At the GGA-PBEsol level, F incorporated on the O sublattice (site 3 of 6) in ZnIn₂VO₆ (space group No. 1) (1 out of 18) shows a net spin moment of the cell of 3.944 μB and a largest spin moment on one atom of 1.157 μB.

At the HSE level, the Y₃Au₄Ga₂ (110) surface (space group No. 12) (8.2 Å slab) shows a work function of 3.5 eV.